Computed values

Crystal & Symmetry & Case & Functional & Remark & Result \\
\hline
K$_2$CaSnSe$_4$ & P2/m & - & HSE & - & D$_{calc}$ 3.978 g/cm3; average nearest-neighbor distance 2.895 Å; length of lattice vector a 7.250 Å; length of lattice vector b 4.171 Å; unit-cell parameter c 7.991 Å; β angle of the conventional unit cell 107.2 degrees \\
TlInSn$_2$Bi$_2$ & Cm & - & PET-OMat-S (machine-learned potential) & - & formation energy 0.05 eV/atom \\
USi$_2$ (uranium disilicide) & P6/mmm & - & HSE & doubtful: it relaxed to a cell whose proportions differ from the given one's by over 8% & N(E) within ~0.2 eV of E$_F$ 0.459 states/eV per atom; avg. Fermi velocity v$_F$ 5.041 10⁵ m/s \\
BiSeI (bismuth selenoiodide) & P2$_1$/m & (100)-plane biaxial strain: -0.5% & rev-vdW-DF2 & - & directional harmonic mean hole mass ⟨1/m$_h$*⟩⁻¹ 0.870 m_0; total energy per atom referenced to zero strain 0.228 meV/atom; average of the two in-plane principal stresses (tension taken as positive) -0.196 GPa \\